First-principles data

[PBEsol] Sc₄InAl (P6̄m2, #187) (remark: without LO-TO splitting): highest-frequency Γ mode without LO–TO splitting = 285 1/cm
[PBEsol] Hg3Se2Te (Cc) (remark: without LO-TO splitting): highest-frequency Γ mode without LO–TO splitting = 172 1/cm
[PBEsol] YSc₂Sb₃ (I4/mmm, #139) (remark: without LO-TO splitting): highest-frequency Γ mode without LO–TO splitting = 214 1/cm
[PBEsol] Ga₅N₂As₂Sb (R3m, #160) (remark: without LO-TO splitting): highest-frequency Γ mode without LO–TO splitting = 601 1/cm